- B7N4P3 (I-4m2): DFT (PBEsol) E$_{form}$ -0.5 eV/atom
- RbSc$_2$Cl$_7$ (Cmmm), (001)-plane biaxial strain: -1.5%: DD-PBE0 computed minimum direct energy gap 4.978 eV